Simulation summary

We ran PBE on LiGeNbO5 (space group Pnma) (-0.5% uniaxial strain along [100]) (remark: doubtful) and found that its directionally averaged hole effective mass (harmonic mean) is 2.563 mₑ.
We ran PBE on a sheet of Mg₂SiSe₆S and found that its directionally averaged hole effective mass (harmonic mean) is 0.577 mₑ.
When In₂GaAlSe₆ (space group Cm) is calculated with LDA, the directionally averaged hole effective mass (harmonic mean) is 0.650 mₑ.
We ran PBE+D3(BJ) on Sb4S3Se3 (space group Pmc21) (+3.6% uniaxial strain along [001], other dimensions held) and found that its directionally averaged hole effective mass (harmonic mean) is 0.620 mₑ, its ΔE vs. the undeformed cell is 3.592 meV per atom and its σ_uniaxial (tensile > 0) is 1.234 GPa.
We ran non-SCC DFTB+LJ (tight binding) on h-BN (space group P63/mmc) (+3% uniaxial strain along [0001]) (remark: doubtful) and found that its directionally averaged hole effective mass (harmonic mean) is 0.945 mₑ.
When NaNbS₂ (space group P6₃/mmc) (-3% biaxial strain in the (10-10) plane) is calculated with PBEsol, the directionally averaged hole effective mass (harmonic mean) is 0.607 mₑ, the ΔE vs. the undeformed cell is 18.12 meV per atom and the mean in-plane stress (negative in compression) is -5.746 GPa.
When In4Se3S (space group R3m) (-2.4% biaxial strain in the (0001) plane) is calculated with r2SCAN+D3(BJ), the directionally averaged hole effective mass (harmonic mean) is 0.257 mₑ.
We ran PBEsol on a sheet of NaSbSeTe (+2.4% uniaxial strain along a shortest lattice vector) and found that its directionally averaged hole effective mass (harmonic mean) is 0.088 mₑ, its ΔE vs. the undeformed cell is 2.683 meV per atom and its uniaxial membrane stress (negative in compression) is 1.667 N/m.
When TaNbO₅ (space group C2/m) (-3.6% uniaxial strain along [010]) is calculated with r²SCAN, the directionally averaged hole effective mass (harmonic mean) is 1.755 mₑ and the σ_uniaxial (tensile > 0) is -11.56 GPa.
We ran GLLB-SC on Cd₅HgS₆ (space group P3m1) (+3.38% shear strain between [0001] and [11-20]) and found that its directionally averaged hole effective mass (harmonic mean) is 0.416 mₑ.
We ran PBE on Ba3SrSn2O8 (space group Amm2) (remark: doubtful) and found that its directionally averaged hole effective mass (harmonic mean) is 1.394 mₑ.
When Al₂BN₃ (space group P3m1) is calculated with SCAN, the directionally averaged hole effective mass (harmonic mean) is 0.794 mₑ.
We ran PBE on antiferrodistortive strontium titanium trioxide (-3.6% biaxial strain in the (001) plane, other dimensions held) (remark: doubtful) and found that its directionally averaged hole effective mass (harmonic mean) is 1.696 mₑ.
When HfZr2SnO8 (space group Amm2) is calculated with PBEsol, the directionally averaged hole effective mass (harmonic mean) is 1.512 mₑ.
We ran LDA on PbSbAsO₆ (space group P3̄1c) (-2.4% biaxial strain in the (0001) plane) and found that its directionally averaged hole effective mass (harmonic mean) is 0.587 mₑ, its ΔE vs. the undeformed cell is 14.79 meV per atom and its mean in-plane stress (negative in compression) is -7.538 GPa.
We ran r2SCAN+rVV10 on Mg₂Ge₃O₈ (space group P6₃mc) (remark: doubtful) and found that its directionally averaged hole effective mass (harmonic mean) is 3.767 mₑ.